First-principles data

1. FeSeS [P21/c], (010) surface, 5.5 Å film: DFT (PBEsol) CBM depth below vacuum 4.61 eV
2. hexagonal YH$_2$Cl(11$\bar{2}$0) surface [P6/mmm, #191], d$_{slab}$ = 11.4 Å: DFT-LDA CBM depth below vacuum 3.92 eV
3. trigonal Cs$_3$F$_2$Cl(10$\bar{1}$0) surface [P$\bar{3}$m1, #164], d$_{slab}$ = 7.6 Å: HISS CBM depth below vacuum 1.01 eV
4. monoclinic InGa$_3$N$_2$Sb$_2$(010) surface [Cm, #8], d$_{slab}$ = 3.8 Å: rev-vdW-DF2 CBM depth below vacuum 3.35 eV
5. monoclinic InAlSe$_2$(001) surface [C2/c, #15], d$_{slab}$ = 9.8 Å: TASK CBM depth below vacuum 2.89 eV
6. Zn2SiF8 [C2/m], (010) surface, 9.7 Å film: mBEEF CBM depth below vacuum 4.65 eV
7. monoclinic wolframite ScNbO$_4$(010) surface, d$_{slab}$ = 11.3 Å: HSE06 hybrid DFT CBM depth below vacuum 2.75 eV
8. rhombohedral SiBiTe$_3$ [R$\bar{3}$, #148], two-dimensional (2D) nanosheet, thickness of 3 layers: DFT-LDA CBM depth below vacuum 4.14 eV